AgPSe (space group Pnma) by r²SCAN+SOC → ΔE$_{f}$ -0.08 eV atom⁻¹